Crystal & Case & Method & Remark & Lowest segregation energy relative to an interstitial site in bulk CoSi$_2$ (negative = favored) [eV] \\
\hline
interstitial B at the Σ5 (310)[001] symmetric tilt grain boundary in fluorite CoSi2 & one solute atom per 0.89 nm² & r²SCAN & not checked against measurements & -2.69 \\